* monoclinic HgSnSrO2Cl2 (Cm): DFT-PBEsol (remark: without LO-TO splitting) highest-frequency Γ mode without LO–TO splitting 560 cm⁻¹
* tetragonal Al2BP2As (I-4m2): PET-OMat-S (machine-learned potential) average volume per atom 18.3 Å³ per atom
* tetragonal NbSbP2O10 (P4mm), (001) plane strained biaxially by -1.6%: DFT-r2SCAN lowest zone-centre optic mode frequency (negative when imaginary) -123.3 cm⁻¹, mean clamped-ion dielectric constant 3.647, long-wavelength index of refraction (isotropic average) 1.910, birefringence Δn (n_e − n_o) 0.021
* hexagonal Co5W (P-62m): PBEsol+DMFT maximum long-time d-shell magnetic moment in the paramagnetic phase 0.405 Bohr magnetons, instantaneous d-shell moment (maximum over sites) 1.526 Bohr magnetons, quasiparticle mass enhancement 1/Z 1.688